DFT results

crystal; space group; case; theory; remark; result
niobium; Im-3m, no. 229; Cd_Nb center; RPBE; the same calculation in PBEsol missed its lab check; isotropic principal value of the elastic dipole (positive if it expands the crystal) 2.6 eV
monoclinic gallium oxide; -; (N_O–Va_Ga) defect complex, charge +3, spin 1/2, on the Ga site with 4 O at a mean 1.84 Å and the O site with 3 Ga at a mean 1.91 Å, about Cs symmetry, nucleus: Ga with 5 O at 1.89 to 2.03 Å, 3.27 Å from the atom with the most spin, mean of 2 alike; r2SCAN on HSE06 geometries; "the isotropic part lacks core polarization; in a test radical the isotropic part was over 25% off the all-electron value"; "isotropic ⁶⁹Ga hyperfine coupling a 12.4 MHz; axial ⁶⁹Ga hyperfine coupling b (A∥ = a + 2b) 1.41 MHz"
O-terminated TiN(111) with 1 ML O on the sites of the next N layer and H on 1/3 of the O atoms; -; "MoCl5 adsorbed on a full inhibitor layer of trimethoxy(propyl)silane (bound by Si(nPr)(OMe)3 + H* → SiC5H13O2* + CH4O; 1.8 per nm²), 1.62 nm² of surface per supercell"; r2SCAN+rVV10; "not checked against measurements; the adsorbed precursor is ionized, so this holds only at about one per cell"; molecular adsorption energy (negative if bound) -2.08 eV
a-MoO3 surface (4.1 OH nm⁻²) representing the native oxide of molybdenum; -; reaction O-H* + HfCp(OMe)3 → O-Hf(C5H5)(OMe)2* + MeOH (HfCp(OMe)3 = (cyclopentadienyl)trimethoxohafnium), 1.46 nm² of surface per supercell; optB88-vdW//r2SCAN+rVV10; "r2SCAN+rVV10 missed its lab check on barriers; from a constrained structure, not a true saddle; includes a rearrangement of the surface; one patch of a glass that a learned potential made"; activation barrier (from the adsorbed state) 0.99 eV
a-InGaZnO (In:Ga:Zn = 1:3:6); -; nearest metal to an H on metal at an O vacancy holding two H (charge +2); HSE06 ΔSCF on r2SCAN geometries; "not checked against measurements; a learned potential made the glass; some sites aren't minima in HSE06; some sites include a lasting rearrangement of the glass"; scatter (1σ) of the core-level Ga 2p binding-energy shift (over 4 sites where that is Ga) 0.26 eV
AlN; P63mc; slip by 1/3[-12-10] on (10-10), between atomic planes 1.79 Å apart; HSE06 on r2SCAN geometries; not checked against measurements; unstable stacking fault energy (relaxed only along the normal) 2760 mJ/m²
an O vacancy in amorphous In-Ga-Zn oxide (In:Ga:Zn = 5:1:6); -; 162-atom sample no. 5, Fermi level at the conduction band minimum, against ½O2; HSE06 (relaxed in HSE06); "a learned potential made the glass; not checked against measurements"; "formation energy at the most stable site (charge +2) 2.05 eV; formation energy at the most stable site (charge 0) 2.70 eV"
bare Ge(100) p(2×2) surface with tilted dimers; -; "surface Ge atom (bonded to 3 Ge, and to N of the adsorbate; 0.4 Å below the adsorbate-free surface's top heavy atom) beside the adsorbed product of the step SiMe3(NMe2) → SiMe3* + NMe2*, surface concentration Γ = 0.78 nm⁻²"; PBEsol ΔSCF on r2SCAN+rVV10 geometries; "its lab check passed, but had no case like this; a 3p hole stands in for the 3d one; the product may have lower forms"; "core-level Ge 3d5/2 binding energy (from the vacuum level of the adsorbate-free surface, calibrated to one measured line) 33.96 eV; core-level Ge 3d5/2 binding-energy shift (relative to the substrate's own line) 0.14 eV"